Calculated properties

compound  space group  method  result
HO$_{4}$Rb$_{2}$Ta  Cm  r²SCAN  computed energy band gap 2.80 eV
Ga$_{2}$LuPd  Cmcm  GGA-PBEsol  phonon-limited temperature coefficient of resistivity α (300 K) 0.35 % per K